At the ωB97M-V/SMD//B3LYP-D4 with no outer waters level, [CuF$_2$(H$_2$O)$_4$](aq) (octahedral, one unpaired electron) shows a smallest Wiberg bond order among the Cu–F bonds of 0.23, a maximum Cu–F bond order (Wiberg) of 0.24, a smallest Cu–O(water) Wiberg bond index (WBI) of 0.09 and a maximum Cu–OH₂ Wiberg bond index of 0.10.